bare TiN(100), reaction Ru(tmm)(CO)3 → Ru(tmm)(CO)2* + CO* (Ru(tmm)(CO)3 = tricarbonyl(trimethylenemethane)ruthenium) at a full inhibitor layer of pentanenitrile (bound by BuCN → C5H8N* + ½ H2; 2.8 per nm²), 1.78 nm² cell, gas at 10 Pa | transition-state theory on r²SCAN+rVV10 (remark: not checked against measurements; from a constrained structure, not a true saddle; its electronic state is in doubt; with estimated vibrations) | Arrhenius activation energy referenced to the adsorbed state at 250 °C 1.40 eV | log10 of the prefactor of the reaction from the adsorbed state in s⁻¹ at 250 °C 13.1 | common logarithm of the forward reaction rate coefficient (per second, from the adsorbed state) at 250 °C -0.4 | log₁₀ of the forward reaction rate per surface site (s⁻¹) at 250 °C, back reaction ignored -7.0
bare Cu(111), TiBr4 adsorbed on a full inhibitor layer of butanethiol (bound by BuSH → C4H9S* + ½ H2; 6.1 per nm²), 1.48 nm² cell | r²SCAN+rVV10 | shortest distance from the molecule's Ti to an inhibitor's H 3.14 Å | Δz of the precursor's Ti from the undisturbed layer's top heavy atom, positive above it 3.9 Å | total Bader charge of the adsorbed molecule -0.29 e
bare NiSi(010), in the setting Pnma, whose b is the shortest axis, reaction MoO2Cl2 → MoO2Cl2* (between the inhibitors) at a full inhibitor layer of butanethiol (bound by BuSH → C4H9S* + H*; 4.4 per nm²), less one molecule per cell,, 1.13 nm² cell, gas at 10 Pa | transition-state theory on r²SCAN+rVV10 (remark: not checked against measurements; from a constrained structure, not a true saddle; the reference layer relaxed to a lower form; the slab has a lower form; the top may be a constrained point on the way into the layer; with estimated vibrations) | log10 of the prefactor of the reaction from the adsorbed state in s⁻¹ at 400 °C 12.2 | common logarithm of the forward reaction rate coefficient (per second, from the adsorbed state) at 400 °C 9.7
clean (110) facet of W, reaction C8H17S* + H2O → OctSH + OH* at a full inhibitor layer of 1-octanethiol (bound by OctSH → C8H17S* + ½ H2; 6.1 per nm²), 1.48 nm² supercell, gas pressure 10 Pa | transition-state theory on optB88-vdW//r²SCAN+rVV10 (remark: r2SCAN+rVV10 missed its lab check on layers' densities and losses) | Arrhenius activation energy for desorption of the gaseous product at 250 °C 1.76 eV | lg(k_des/s⁻¹) for gaseous product desorption, T = 250 °C 3.7
hydroxylated monoclinic HfO2(-111), with 2.3 terminal OH and 2.3 bridging OH per nm², reaction O-H* + Ru(EtCp)2 → O-Ru(EtCp)* + EtCpH (Ru(EtCp)2 = bis(ethylcyclopentadienyl)ruthenium), 1.31 nm² cell | optB88-vdW//r²SCAN+rVV10 (remark: r2SCAN+rVV10 missed its lab check on barriers) | barrier height measured from the adsorbed state 1.90 eV | transition-state level, with the zero of energy at the separated reactants 0.73 eV
amorphous SiO2 surface bearing 4.1 OH groups per nm², reaction O-[C3H9Si]* + Cu(dmap)2 → O-Cu(dmap)* + [C3H9Si]dmap (Cu(dmap)2 = bis(1-dimethylamino-2-propoxo)copper) at a full inhibitor layer of (dimethylamino)trimethylsilane (bound by SiMe3(NMe2) + H* → SiC3H9* + C2H7N; 2.8 per nm²), less one molecule per cell,, 1.45 nm² supercell, gas pressure 10 Pa | transition-state theory on optB88-vdW//r²SCAN+rVV10 (remark: not checked against measurements; an unconfirmed saddle; one patch of a glass that a learned potential made; the slab has a lower form; with estimated vibrations) | log10 of the net turnover frequency in s⁻¹ at 150 °C, neglecting competing reactions -14.7 | log10 of the net turnover frequency in s⁻¹ at 250 °C, neglecting competing reactions -11.8 | log10 of the net turnover frequency in s⁻¹ at 350 °C, neglecting competing reactions -10.4
hydroxylated monoclinic ZrO2(-111), with 4.5 bridging OH per nm², carrying the product of O-H* + Ru(EtCp)(NC4H4) → O-Ru(EtCp)* + pyrrole, H2 adsorbed, 1.33 nm² supercell, gas pressure 10 Pa | transition-state theory on rev-vdW-DF2//r²SCAN+rVV10 (remark: not checked against measurements; the precursor's own reaction is doubtful) | log10 θeq of the intact molecule at 250 °C, neglecting reactions -8.2
bare amorphous Al2O3 substrate, bis(ethylcyclopentadienyl)ruthenium adsorbed on a full inhibitor layer of aniline (bound by aniline → C6H6N* + H*; 2.7 per nm²), simulation cell cross-section 1.11 nm² | ωB97M-V//r²SCAN+rVV10 (remark: not checked against measurements; one patch of a glass that a learned potential made) | E_ads of the molecule (negative = bound) -1.56 eV
4H-SiC(0001), with one OH on each top Si atom, tetrakis(ethylmethylamido)hafnium adsorbed, 1.80 nm² cell | transition-state theory on r²SCAN+rVV10 (remark: not checked against measurements; on the hexagonally stacked one of this polytype's two terraces) | activation energy for molecular desorption from the Arrhenius equation at 250 °C 0.70 eV | log10 of the pre-exponential for desorption of the adsorbed molecule without reaction, in s⁻¹, at 250 °C 19.7 | log10 of the rate constant for non-dissociative desorption in s⁻¹ at 150 °C 11.3 | log10 of the rate constant for non-dissociative desorption in s⁻¹ at 250 °C 12.9
Co native oxide surface model: wurtzite CoO(0001), 5.7 OH/nm², all bridging, ethanol adsorbed, 1.40 nm² supercell, gas pressure 10 Pa | transition-state theory on r²SCAN+rVV10 (remark: not checked against measurements; includes a rearrangement of the surface) | log10 θeq of the intact molecule at 250 °C, neglecting reactions -1.6
bare Mo(110), reaction C6H5* + H2 → C6H6 + H* at a full inhibitor layer of C6H6 (bound by C6H6 → C6H5* + ½ H2; 2.6 per nm²), 1.54 nm² cell, gas at 10 Pa | transition-state theory on rev-vdW-DF2//r²SCAN+rVV10 (remark: r2SCAN+rVV10 missed its lab check on layers' densities and losses) | Arrhenius activation energy for desorption of the gaseous product at 250 °C 2.05 eV | lg(k_des/s⁻¹) for gaseous product desorption, T = 250 °C -2.4
hydroxyl-covered hexagonal La2O3(0001) (OH coverage 10.0 nm⁻²), reaction O-H* + Ru(dmbd)(CO)3 → O-Ru(CO)3(dmbd·H)* (Ru(dmbd)(CO)3 = tricarbonyl(2,3-dimethylbutadiene)ruthenium), 1.20 nm² supercell, gas pressure 10 Pa | transition-state theory on r²SCAN+rVV10 (remark: this method missed its lab check on sticking probabilities; a lower path may exist; other bonds change too; the slab has a lower form; the surface has many forms, and lower ones may exist; with estimated vibrations) | log10 of the prefactor of the reaction from the adsorbed state in s⁻¹ at 250 °C 11.5 | common logarithm of the forward reaction rate coefficient (per second, from the adsorbed state) at 250 °C -4.3